DFT-r2SCAN gives trigonal CoMgK2H6 (11-20) (P-3m1, no. 164) (film thickness 11.5 Å) an E_vac − EF of 2.58 eV.
DFT-HSE06 predicts that orthorhombic SnAg2Se3 (010) (Imm2, no. 44) (film thickness 18.9 Å) (remark: doubtful) has a calculated direct gap Eg,dir of 0.315 eV.
DFT-HSE06 gives the (100) surface of NaO2Cl (C2/c) (11.6 Å film) an EA of 1.58 eV.
DFT (LDA) gives the Ag_Pt defect in tetragonal SnPtBaGe2 (I4mm, no. 107) (1 of 5 replaced) (remark: doubtful: it includes the strain energy of another functional's geometry) a ΔE_sub of 1.44 eV.
DFT-r2SCAN predicts that the neutral v_Co defect (site 2 of 6) in orthorhombic Co12W2TaTi (Amm2, no. 38) (relative to the pure elements, supercell of 32 atoms) (remark: doubtful: the cells may be in different spin or electronic states, so their differences needn't come from the stated change) has an E_f of 1.93 eV.
PET-OMat-S (machine-learned potential) predicts that the Y_Sc defect (site 2 of 3) in B-type Sc2O3 (1 of 18 replaced) has a ΔE_sub of -0.07 eV.
DFT-PBEsol gives the neutral v_Al defect (next to 1 P and 3 Sb) in trigonal AlGaPSb (P3m1, no. 156) (relative to the pure elements, supercell of 48 atoms) (remark: doubtful) an E_f of 1.75 eV.
DFT-PBEsol gives orthorhombic Ni3PtCo2 (010) (Amm2, no. 38) (film thickness 6.4 Å) a spin polarization near the Fermi level of -76.35 % and a largest on-site spin moment of 2.018 μ_B.